Calculated properties

C1 Si3 Tm5 (space group P63/mcm, no. 193)
functional: DFT (r2SCAN)
per-atom electron population of the occupied Tm(5d) states: 2.0
per-atom electron population of the occupied Si(3p) states: 3.1
band center ε_3p − EF of occupied Si states: -1.96 eV
per-atom electron population of the occupied C(2p) states: 3.3
band center ε_2p − EF of occupied C states: -1.83 eV

Al2 Fe1 Hf2 Ir2 Mg1 (space group P-4m2, no. 115)
functional: DFT (r2SCAN)
per-atom electron population of the occupied Hf(5d) states: 3.3
band center ε_5d − EF of occupied Hf states: -2.82 eV
per-atom electron population of the occupied Fe(3d) states: 6.9
band center ε_3d − EF of occupied Fe states: -1.93 eV
per-atom electron population of the occupied Ir(5d) states: 8.0
band center ε_5d − EF of occupied Ir states: -3.27 eV

Ga1 Hf1 Pd1 Pt1 (space group F-43m, no. 216)
functional: DFT (r2SCAN)
per-atom electron population of the occupied Hf(5d) states: 2.9
band center ε_5d − EF of occupied Hf states: -3.58 eV
per-atom electron population of the occupied Pd(4d) states: 9.3
band center ε_4d − EF of occupied Pd states: -3.76 eV
per-atom electron population of the occupied Pt(5d) states: 8.9
band center ε_5d − EF of occupied Pt states: -4.16 eV

Ag1 Mg1 Pd14 (space group Amm2, no. 38)
functional: DFT (r2SCAN)
per-atom electron population of the occupied Pd(4d) states: 9.3
band center ε_4d − EF of occupied Pd states: -2.48 eV
per-atom electron population of the occupied Ag(4d) states: 9.8
band center ε_4d − EF of occupied Ag states: -4.53 eV

Al9 Ca2 Ir3 (space group C2/c, no. 15)
functional: DFT (r2SCAN)
per-atom electron population of the occupied Ir(5d) states: 8.3
band center ε_5d − EF of occupied Ir states: -3.16 eV
per-atom electron population of the occupied Al(3p) states: 2.3
band center ε_3p − EF of occupied Al states: -3.45 eV

La4 S2 Sb1 Sn1 (space group P2/m, no. 10)
functional: r²SCAN+rVV10
per-atom electron population of the occupied La(5d) states: 2.0
band center ε_5d − EF of occupied La states: -2.63 eV
per-atom electron population of the occupied La(4f) states: 0.2
band center ε_4f − EF of occupied La states: -1.92 eV
per-atom electron population of the occupied Sn(5s) states: 1.3
band center ε_5s − EF of occupied Sn states: -6.73 eV

Sc3Au2Zn (space group P-3m1)
functional: DFT (r2SCAN)
per-atom electron population of the occupied Sc(3d) states: 2.0
band center ε_3d − EF of occupied Sc states: -2.19 eV
per-atom electron population of the occupied Au(5d) states: 9.6
band center ε_5d − EF of occupied Au states: -5.29 eV
per-atom electron population of the occupied Zn(3d) states: 9.9
band center ε_3d − EF of occupied Zn states: -7.40 eV

Ir1 Ni1 Sc1 Si2 (space group I-4m2, no. 119)
functional: DFT (r2SCAN)
per-atom electron population of the occupied Si(3p) states: 3.1
band center ε_3p − EF of occupied Si states: -4.49 eV

Ba1 Ga4 O8 Sr1 (space group P-31m, no. 162)
functional: DFT (r2SCAN)
per-atom electron population of the occupied Ba(5p) states: 5.9
DOS-weighted average of E − E_VBM over occupied Ba 5p states: -10.76 eV
per-atom electron population of the occupied Ga(4s) states: 0.5
DOS-weighted average of E − E_VBM over occupied Ga 4s states: -5.35 eV
per-atom electron population of the occupied Ga(4p) states: 0.8
DOS-weighted average of E − E_VBM over occupied Ga 4p states: -3.02 eV

Bi1 Cr1 Pd14 (space group P4/mmm, no. 123)
functional: DFT (r2SCAN)
per-atom electron population of the occupied Cr(3d) states: 4.7
band center ε_3d − EF of occupied Cr states: -1.74 eV
per-atom electron population of the occupied Pd(4d) states: 9.3
band center ε_4d − EF of occupied Pd states: -2.53 eV
per-atom electron population of the occupied Bi(6s) states: 1.6
band center ε_6s − EF of occupied Bi states: -11.64 eV

Ca2 Ga1 Sb1 Se5 (space group Cmc21, no. 36)
functional: r²SCAN+rVV10
per-atom electron population of the occupied Ga(4s) states: 1.0
DOS-weighted average of E − E_VBM over occupied Ga 4s states: -7.74 eV
per-atom electron population of the occupied Ga(4p) states: 1.8
per-atom electron population of the occupied Sb(5s) states: 1.9
DOS-weighted average of E − E_VBM over occupied Sb 5s states: -8.29 eV
per-atom electron population of the occupied Sb(5p) states: 2.4

Eu4 O1 Sb2 (space group I4/mmm, no. 139)
functional: r²SCAN+rVV10
per-atom electron population of the occupied Eu(5d) states: 1.3
band center ε_5d − EF of occupied Eu states: -3.35 eV
per-atom electron population of the occupied Eu(4f) states: 6.9
band center ε_4f − EF of occupied Eu states: -0.48 eV
per-atom electron population of the occupied Sb(5s) states: 1.4
band center ε_5s − EF of occupied Sb states: -9.31 eV